Computed values

At the r2SCAN ΔSCF on r2SCAN+rVV10 geometries level, a surface Zn atom (bonded to 3 O, and to O of the adsorbate; 1.2 Å below the adsorbate-free surface's top heavy atom; one of 2 alike) beside intact adsorbed HCOOH on hydroxylated (0001) slab of wurtzite ZnO (bridging OH: 5.6 nm⁻²) (coverage 0.92 per nm²) (remark: the slab has an unscreened polarization field; the slab's own field lowers the top's lines by roughly 0.2 eV against the substrate's; its calibration, in a metal, may not carry over; at best metastable, as a reacted form is lower; a bond of the surface opens) shows a Zn 2p3/2 BE (vs. E_vac of the adsorbate-free surface, one-point calibration to experiment) of 1024.30 eV.

At the r2SCAN meta-GGA level, an O atom (bonded to 2 In and 1 Ga; 3.71 Å from the defect) at interstitial H (charge +1; as a hydroxyl; nearest metals Ga at 2.3 Å, Ga at 2.6 Å, In at 2.7 Å, Zn at 3.0 Å and Ga at 3.2 Å) in amorphous indium gallium zinc oxide with an atomic ratio of In:Ga:Zn = 1:4:1 (remark: such values missed their lab check; a learned potential made the glass) shows a ¹⁷O quadrupolar coupling constant C_Q of 4.76 MHz and a quadrupolar asymmetry parameter η_Q of 0.70.

At the rev-vdW-DF2//r2SCAN+rVV10 level, the etch reaction NiO(s) + 2 HCl(g) + 2 pyridine(g) → NiCl2(py)2(g) + H2O(g) (py = pyridine) of periodic bulk crystal of NiO (Fm-3m) (remark: only r2SCAN+rVV10 has a lab check's verdict; a structure isn't fully relaxed; another spin state is close in energy) shows an overall reaction energy per atom removed of -1.69 eV.

At the RPBE//rev-vdW-DF2 level, hydrogen loss from adsorbed CH₃CH(CH₃)NCH₂ (CH₃CH(CH₃)NCH₂* → CH₃CH(CH₃)NCH* + H*) on the Ni/Si-terminated NiSi(010) slab with bulk axes b < a < c (remark: not checked against measurements) shows an energy change of the surface reaction, each species adsorbed on its own of 0.17 eV.

According to r2SCAN+rVV10, a free-standing (111) film of 6 cation layers cut from polar orthorhombic (Pca21) Hf0.5Zr0.5O2 (polar axis c, Hf and Zr in alternate planes, with 1 × (OH⁻ added on the positive face and H⁺ added on the negative face), doped with 2 N for O and 1 O vacancy per 45 Å² cell, dopants in the outermost cation layer at the polarization's negative face) (remark: not checked against measurements; includes a lasting rearrangement of the host; sensitive to the arrangement of H) has a ΔE_vac(doped) − ΔE_vac(undoped) with ΔE_vac taken as positive minus negative polar face of -0.30 eV.

At the r2SCAN+rVV10 level, the band of the symmetric C-H stretch of CH3 bonded to Si (one mode per cell) at the reacting site after the step SiH3CH3(g) → SiH3* + CH3* (at the two atoms of one dimer (bare Si and bare Ge)) on H/Si(001)-(2×1) (fully covered apart from the reacting sites) (2.4 nm² cell) (remark: the product may have lower forms) shows a d_avg of the bonds involved in the stretching mode of 1.093 Å and a Cartesian force constant of the bonded pair projected onto the bond axis of 30.3 eV/Å².

According to r2SCAN+rVV10, the band of the antisymmetric Si-C stretch of CH3 bonded to Si (mixed with the rock of CH3 bonded to Si; 2 modes per cell) at the reacting site after the step O-H* + SiMe3(NMe2) → O-SiMe3* + HNMe2 on dried amorphous SiO2, with strained, exposed Si and 1.4 free OH per nm² (1.5 nm² cell) (remark: one small patch, and a learned potential made the glass; the product may have lower forms) has a d_avg of the bonds involved in the stretching mode of 1.859 Å, a Cartesian force constant of the bonded pair projected onto the bond axis of 15.4 eV/Å² and a share of the assigned vibration in the band of 53 %.

According to r2SCAN with a full core hole, an O atom (neighbours Ga at 1.84 Å (which has 4 O), Ga at 1.92 Å (5 O), In at 2.08 Å (6 O)) in amorphous indium gallium zinc oxide with an atomic ratio of In:Ga:Zn = 3:2:1 (defect-free, quenched sample 3, 1 eV broadening, energy scale calibrated to ZnO's measured peak) (remark: not checked against measurements; a learned potential made the glass) has a maximum cross-section σ_max of the 1st of 4 O K-edge absorption peaks of 0.92 Mb, an O K-edge absorption cross section at the 2nd of 4 peaks of 0.81 Mb, an O K-edge NEXAFS cross section at the 3rd of 4 maxima of 0.83 Mb and a photoabsorption cross-section σ at O K-edge peak 4 of 4 of 0.66 Mb.

At the optB88-vdW on rev-vdW-DF2 geometries level, an ordered monolayer of the alcohol C18H38O (R-OH → RO* + H*, R = octadecyl, H* on a surface anion) on bare rutile GeO2(110) (2.8 molecules per nm², 1 per cell) (remark: not checked against measurements; sensitive to the slab's thickness) shows a ΔE_rxn per molecule (vs uncoated surface + gas, negative if favourable) of -3.57 eV.

According to HSE06 on r2SCAN+rVV10 geometries, Zn and Mo co-doped wurtzite GaN (25% and 8.33% of cation sites, respectively) (stress-free, one quasi-random Ga32Zn12Mo4N48 cell, lowest unconstrained path found for polarization reversal in 48 formula units) (remark: an electronic state is unsure; a structure has almost no gap, so the k-mesh may be too coarse) has a computed band-gap energy (at the transition state) of 0.82 eV.

According to G0W0@ωB97X-D3(BJ)//ωB97X-D3(BJ), gaseous RuCl(OH) (name: chloro(hydroxo)ruthenium) (remark: not checked against measurements) has a binding energy of occupied level 1, counted from the highest, with levels of like energy grouped of 9.7 eV, a binding energy of occupied level 2, counted from the highest, with levels of like energy grouped of 9.7 eV, a binding energy of occupied level 3, counted from the highest, with levels of like energy grouped of 10.0 eV, a binding energy of occupied level 4, counted from the highest, with levels of like energy grouped of 10.4 eV, a binding energy of occupied level 5, counted from the highest, with levels of like energy grouped of 11.2 eV and a binding energy of occupied level 6, counted from the highest, with levels of like energy grouped of 11.7 eV.

At the PBEsol + harmonic transition-state theory on rescaled r2SCAN geometries and vibrations level, Arᵢ diffusion in tetragonal ruthenium oxide (P4₂/mnm) (in the fastest direction, along [001], under 1 bar of Ar, as if the solution stayed dilute and no compound formed) (remark: not checked against measurements; run without spin, though r2SCAN would give the crystal moments; the small cell strains the interstitial, raising its energy; reaching this path from the most stable site may cost more) shows a log₁₀ of the permeability Φ (atoms m⁻¹ s⁻¹) at 100 °C of -104.5, a log₁₀ of the permeability Φ (atoms m⁻¹ s⁻¹) at 400 °C of -51.5 and a log₁₀ of the permeability Φ (atoms m⁻¹ s⁻¹) at 800 °C of -27.0.

According to binary-encounter-Bethe (BEB) theory on G0W0 levels//ωB97X-D3(BJ), gaseous IrCp(C2Me2) (name: (2-butyne)(cyclopentadienyl)iridium) (remark: not checked against measurements) has a peak value of the total electron ionisation cross-section Q_ion of 31.5 Å² and an E(σ_max) for electron-impact ionization of 69 eV.

According to r2SCAN meta-GGA, Iᵢ in cubic trinickel silicide (Pm3̄m) (another low site, I takes a site of Si and pushes that atom out, I next to 12 Ni, host Si/Ni displaced off the lattice sites, 0.02 Å from the nearest ideal Si site) has an I LVM energy (lowest of 3 modes, fixed host) of 19 meV, an intermediate ħω of the three localized I modes in a rigid host lattice of 20 meV and a highest I vibrational frequency ħω in the rigid-lattice approximation of 22 meV.

At the r2SCAN meta-GGA level, Se_O in m-zirconium oxide (on the O site with 4 Zr neighbours at a mean 2.21 Å, net spin 0 μB at charge +4 and 1 μB at charge +3, in a metastable form at charge +3) (remark: it has rearranged away from the named sites; one charge is never the lowest (negative U)) shows a mass-weighted structural difference ΔQ = (Σ m_i ΔR_i²)^½ between charge states +4 and +3 of 4.01 amu^½ Å and a ΔR_max between charge states +4 and +3 of 0.35 Å.

At the HSE06 on r2SCAN geometries level, an O atom (bonded to 3 In and 1 Ga; 3.89 Å from the defect) at an O vacancy holding one H (charge +1; as H on metal; the missing O was bonded to 2 In and 2 Ga; nearest metals In at 2.1 Å, Ga at 2.2 Å, Ga at 2.4 Å, In at 2.5 Å and Zn at 2.9 Å) in amorphous indium gallium zinc oxide with an atomic ratio of In:Ga:Zn = 2:3:1 (remark: such values missed their lab check; a learned potential made the glass; the sign means little, as η is near 1) shows a ¹⁷O quadrupolar coupling constant C_Q of -2.56 MHz.

At the r2SCAN meta-GGA level, cubic beryllium telluride(111) (F4̄3m) (19.6 Å slab, relaxed in the 1×1 cell, cut between atomic planes 2.45 Å apart, with Be outermost on one side and Te on the other, on the side cut with Be outermost, for the outermost Be atom) (remark: may depend on the slab's thickness) shows an outward displacement from the ideal bulk position of -0.31 Å, a lateral atomic relaxation from the bulk-truncated position of 0.00 Å, a q_Bader of 1.39 e, a minimum Be-Te distance of 2.346 Å and an atomic magnetic moment of 0.13 Bohr magnetons.

At the HSE06 + one-dimensional multiphonon theory level, P on Si's site next to a vacancy of Si in zinc-blende SiGe (F-43m) (an ordered alloy, net spin 0 μB at charge +1 and 1 μB at charge 0) (remark: the same atoms are lower as another defect; the spin is unsure; from an extrapolated curve; such values missed their lab check badly, and real capture can be far faster) shows a σ_p(T = 300 K) for direct multiphonon capture of a hole at a defect of charge 0 of 3.7e-14 cm², a σ_p(T = 150 K) for direct multiphonon capture of a hole at a defect of charge 0 of 4.7e-14 cm², a σ_p(T = 450 K) for direct multiphonon capture of a hole at a defect of charge 0 of 2.9e-14 cm², a direct multiphonon rate coefficient for hole capture at T = 300 K into the defect with initial charge q = 0 of 6.3e-07 cm³/s and an activation energy of the hole capture cross section near 300 K for charge state 0 of -0.01 eV.

According to r2SCAN molecular dynamics, the recoil ejection of N from the surface of initially bare cubic TaN(100), then modified (added O: 5.2 per nm²) (kick along the outward normal to the N atom, which has 3 N-Ta bonds to the surface and lies 0.81 Å below the highest atom, 0.77 nm² cell at 0 K) (remark: not checked against measurements; r2SCAN probably overstates the slab's magnetism) has a residual outward E_k of escaped N (est., E_recoil = 10.39 eV) of 0.76 eV and a residual outward E_k of escaped N (est., E_recoil = 11.58 eV) of 2.40 eV.

At the HSE06//r2SCAN+rVV10 level, the reaction HBr(g) → HBr(surface, split or whole) on clean (110) surface of GaAs following HBr adsorption to a coverage of 4.4 molecules/nm² (1.35 nm² cell) (remark: r2SCAN+rVV10 missed its lab check on metals) shows an average reaction energy from zero to this coverage of -1.35 eV and an interval-averaged reaction energy (coverage from 2.2/nm² to the current coverage) of -1.41 eV.

According to r2SCAN meta-GGA, N_O–P_Si in zircon-type ZrSiO₄ (charge +1, Cs symmetry, atom: the defect's N, with 1 P, 2 Zr and 4 O as neighbours) has a maximum eigenvalue of the atom's 3×3 on-site Hessian block (all other atoms frozen) of 42.8 eV/Å², a second-largest eigenvalue of the single-atom Hessian (all other atoms frozen) of 11.1 eV/Å² and a lowest eigenvalue of the single-atom Hessian (all other atoms frozen) of 6.80 eV/Å².

At the transition-state theory on RPBE with PBEsol's prefactor level, Y_1 on Rh(110) (remark: the same calculation in r2SCAN+rVV10 missed its lab check on barriers) shows a hopping rate per path in the second easiest direction at 25 °C of 2.2e-07 s⁻¹, a hopping rate per path in the second easiest direction at 100 °C of 0.0013 s⁻¹, a hopping rate per path in the second easiest direction at 250 °C of 27 s⁻¹ and a hopping rate per path in the second easiest direction at 400 °C of 6600 s⁻¹.

At the DD-PBE0 on HSE06 geometries level, Mo_Ti in rutile (titania) (charge +1, spin 1/2, about Cs symmetry, nucleus: Ti with 6 O at 1.94 to 2.01 Å, 3.6 Å from the atom with the most spin, mean of 2 alike) (remark: its structure isn't quite that of the measured centre) shows a site spin magnetisation (Voronoi-cell integration) of 0.015 electrons.

At the r2SCAN+rVV10 level, a bilayer of PtSSe (S-Pt-Se from the bottom) in AbC CaB stacking (sites lettered from the bottom, anions in capitals) (remark: not checked against measurements) shows an interlayer sliding energy measured from the AbC AbC registry of 103.57 meV per unit cell, a vertical distance between the nearest atomic planes of adjacent layers of 3.749 Å and a ΔV (top vacuum − bottom vacuum) of 1367.3 mV.